Calculated properties

Within ωB97X-D3(BJ), the reactant complex of the gas-phase protolysis AlH(CH3)2 + HN(CH3)2 → Al(N(CH3)2)(CH3)2 + H2 (singlet) is found to have an interatomic distance R(Al-H) for the bond cleaved during the reaction of 1.62 Å, a Mayer bond order for the aluminum–hydrogen bond that undergoes cleavage in the reaction of 0.95, an interatomic distance R(H-N) for the bond cleaved during the reaction of 1.02 Å, a Mayer bond order for the hydrogen–nitrogen bond that undergoes cleavage in the reaction of 0.94, a r_Al–N (bond formed during the reaction) of 2.06 Å and a Mayer bond order for the aluminum–nitrogen bond established in the course of the reaction of 0.48.
Within ωB97X-D3(BJ), the reactant complex of the gas-phase ligand exchange MoH2Cp2 + Al(N(CH3)2)3 → MoH(N(CH3)2)Cp2 + AlH(N(CH3)2)2 (2S+1 = 1) is found to have a r_Al–H (bond formed during the reaction) of 1.91 Å and a Mayer bond order for the aluminum–hydrogen bond established in the course of the reaction of 0.18.